DFT results

## scheelite-type CaMoO4 in No. 88, +2% uniaxial strain along [001]
r²SCAN results
unit-cell parameter a: 5.203 Å
cell length c: 11.61 Å
volumetric mass density: 4.227 g cm⁻³
average nearest-neighbour interatomic distance: 1.890 Å
shortest bond length from O to its first coordination sphere: 1.776 Å
longest O bond length in the first coordination shell: 1.776 Å
experiment: unstrained CaMoO4 (powellite (scheelite type), I41/a): density 4.256 g/cm³ (298 K, X-ray density, X-ray diffraction); unstrained CaMoO4 (scheelite, I41/a): a = 5.226, c = 11.43 Å (298 K, X-ray diffraction)